Calculated properties

BeZnSe2 (R3m), +1% uniaxial strain along [0001] by MACE-MPA-0 (machine-learned potential) => cell volume per atom 20.8 Å^3/atom